unsupported 8-cation-layer ZrO2 (-101) slab cleaved from the monoclinic P21/c phase, after adsorption of 3 HCl per 35 Å² on each of the two surfaces | r²SCAN+rVV10 (remark: not checked against measurements) | surface stress along the cell's 5.23 Å edge (positive if tensile): 0.59 N/m | surface stress perpendicular to the cell's 5.23 Å edge (positive if tensile): -3.27 N/m | magnitude of the shear surface stress along the cell's 5.23 Å edge: 0.02 N/m
a free-standing (100) film of 6 cation layers cut from α-PbO2-type (Pbcn) SnO2, indexed on a 4.7 × 5.7 × 5.2 Å cell, bare | r²SCAN+rVV10 (remark: not checked against measurements) | surface stress along the cell's 5.23 Å edge (positive if tensile): -2.60 N/m | surface stress perpendicular to the cell's 5.23 Å edge (positive if tensile): -1.14 N/m | magnitude of the shear surface stress along the cell's 5.23 Å edge: 0.00 N/m